Computed values

When randomly placed C atoms on N sites in HfN [Fm-3m] (2.9 per 100 lattice sites, or 6% of the N sites) is calculated with DFT-PBEsol, the smallest nearest-neighbour separation between carbon atoms is 3.19 Å, the shortest C–N distance is 3.17 Å, the shortest C–Hf distance is 2.23 Å, the smallest nearest-neighbour separation between nitrogen atoms is 3.14 Å, the shortest N–Hf distance is 2.23 Å and the smallest nearest-neighbour separation between hafnium atoms is 3.15 Å.

We ran DFT-PBEsol on C randomly substituted for Si in CoSi2 [Fm-3m] (2.9 per 100 lattice sites, or 4% of the Si sites) (remark: many defects may have changed form on relaxing) and found that its smallest nearest-neighbour separation between carbon atoms is 2.80 Å, its shortest C–Co distance is 1.86 Å, its shortest C–Si distance is 2.13 Å, its smallest nearest-neighbour separation between cobalt atoms is 2.52 Å, its shortest Co–Si distance is 2.21 Å and its smallest nearest-neighbour separation between silicon atoms is 2.44 Å.